Calculated properties

Crystal	System	Method	Remark	Result
the second intermediate in the aqueous cleavage of the Si-Si bond of Si(SiH3)2(OH)-SiH3 (a cluster model of silicon) by F⁻	2 further explicit waters, etchant at 1 mol/L, associative path; at this point: with the bond broken and a new group on the center	B3LYP-D4/C-PCM	-	Si–Si distance to the leaving group 4.084 angstrom; d(Si–F) of the new bond 1.646 angstrom; bond angle between the newly attached and departing groups 108 degrees
SiOCH model surface of methylated a-SiO$_2$ (2.8 Si-CH$_3$/nm², 1.4 OH/nm²)	reaction acetone → C3H6O(CH3)* (in which the surface's Si-C bond parts, with what it took from the surface in brackets), lateral cell area 1.45 nm², under 10 Pa of gas	transition-state theory on rev-vdW-DF2//r2SCAN+rVV10	this method missed its lab check on sticking probabilities; one patch of a glass that a learned potential made; the slab may have a lower form; with estimated vibrations	log10(k/s⁻¹) from the adsorbed state at 250 °C -15.8